Task: estimate the HSE06 on r2SCAN geometries result for hexagonal AlN (P63mc) with Te substituting for 6.25% of the N atoms (3.0×10²¹ cm⁻³) (periodically repeated neutral dopants, lattice constants fixed at the undoped r2SCAN values, no SOC) (remark: not checked against measurements; the structure may be peculiar to so small a cell).
Answer: theoretical mean energy of the lowest majority-spin Te p level in the gap (above the valence band edge) 0.080 eV, theoretical bottom of the lowest majority-spin Te p level in the gap (above the valence band edge) -0.080 eV, theoretical top of the lowest majority-spin Te p level in the gap (above the valence band edge) 0.25 eV, filling of the lowest majority-spin Te p level in the gap 100 % and share on Te of the lowest majority-spin Te p level in the gap 44 %